Simulation summary

Crystal  Symmetry  Theory  Real part of the refractive index at 589 nm with the electric field 27° off the a axis  RI at 589 nm (along b)  Refractive index at 589 nm at 25° to the c axis
monoclinic C2H10Cl4CuN2  P21/c, no. 14  r2SCAN+rVV10 shifted to the HSE06 gap  1.87  1.92  1.93